DFT results

r2SCAN + Landauer transport predicts that magnesium as an impurity at the Σ = 11 (332) symmetrical tilt boundary about [1-10] in b.c.c. molybdenum (replacing Mo, 4.3 solute atoms per nm²) (remark: this method missed its lab check on pure metals' clean boundaries; the solute changed the boundary's structure; may not be converged) has an excess specific resistance relative to the clean boundary of -0.020 fΩ m², a resistance–area product (RA) of 0.895 fΩ m², an average reflection probability R of 51.9 % and an area-normalized Landauer conductance of 0.5797 ×10¹⁵ S/m². r2SCAN + Landauer transport predicts that silicon at a coherent Σ3 (111)[1-10] twin boundary in face-centered cubic copper (replacing Cu, 3.01 solute atoms per nm²) (remark: this method missed its lab check on pure metals' clean boundaries; the solute hardly binds there; the solute's site lies off the boundary plane; may not be converged) has an excess specific resistance relative to the clean boundary of 0.107 fΩ m², a resistance–area product (RA) of 0.132 fΩ m², an average reflection probability R of 12.8 % and an area-normalized Landauer conductance of 0.9726 ×10¹⁵ S/m². LAK + Landauer transport gives F solute at the (10-12)[1-210] STGB in hcp Ru (replacing Ru, 2.92 solute atoms per nm²) (remark: the same calculation in r2SCAN missed its lab check on pure metals' clean boundaries) an excess specific resistance relative to the clean boundary of 0.143 fΩ m², a resistance–area product (RA) of 0.692 fΩ m², an average reflection probability R of 54.7 % and an area-normalized Landauer conductance of 0.7902 ×10¹⁵ S/m².